Computed values

OFR2 predicts that Cd₂Zn₅S₇ [R3m, #160] (remark: doubtful: it includes the strain energy of another functional's geometry) has a formation enthalpy of -0.83 eV per atom.